{"formula": "Cd2Hg2MgTe5 (010)", "sg": "Imm2", "case": "6.9 Å thick film", "xc": "DFT-r2SCAN", "computed VBM–CBM gap [eV]": 1.41}
{"formula": "MgSe3Y2", "sg": "I4/mmm", "xc": "HSE12s", "computed VBM–CBM gap [eV]": 0.00}
{"formula": "Rb2RuCl5Br", "sg": "I4mm", "case": "(100) surface, 14.1 Å film", "xc": "HSEsol", "remark": "doubtful", "computed VBM–CBM gap [eV]": 1.42}
{"formula": "SiTe", "sg": "C2", "case": "sheet, 3 layers", "xc": "MS1", "computed VBM–CBM gap [eV]": 0.77, "experiment": "bulk SiTe (amorphous): optical gap 1.24 eV (mobility edge to mobility edge transition, pump-probe reflectivity)"}
{"formula": "RuCo2Al", "sg": "Fm-3m", "case": "(110) surface, 6.1 Å film", "xc": "DFT-HSE06", "computed VBM–CBM gap [eV]": 0.00}
{"formula": "Fe3Sc2Si (10-10)", "sg": "P6_3/mmc", "case": "12.7 Å thick film", "xc": "DFT-HSE06", "computed VBM–CBM gap [eV]": 0.00}
{"formula": "ordered Zr0.75Ti0.25S2", "sg": "R-3m", "xc": "HSE12s", "computed VBM–CBM gap [eV]": 1.40}
{"formula": "PtSc6Se5 (010)", "sg": "C2/m", "case": "5.7 Å thick film", "xc": "DFT-HSE06", "computed VBM–CBM gap [eV]": 0.54}
{"formula": "H6K3Sc", "sg": "C2/m", "xc": "r2SCAN+rVV10", "computed VBM–CBM gap [eV]": 3.34}
{"formula": "AuMgSr2", "sg": "P4/mmm", "xc": "r2SCAN+SOC", "computed VBM–CBM gap [eV]": 0.00}
{"formula": "C2InSbV4 (11-20)", "sg": "P-6m2", "case": "7.7 Å thick film", "xc": "DFT-PBEsol", "computed VBM–CBM gap [eV]": 0.00}
{"formula": "InSTe (001)", "sg": "P2_1/c", "case": "13.2 Å thick film", "xc": "DFT-r2SCAN", "computed VBM–CBM gap [eV]": 0.62}